formula; functional; remark; ΔE for moving the solute from its most stable bulk Mo site to the segregation site (negative = downhill) [eV]
C diffusion along the Σ17 (530)[001] symmetric tilt grain boundary in bcc Mo; PBEsol; the same calculation in r2SCAN missed its lab check; -2.22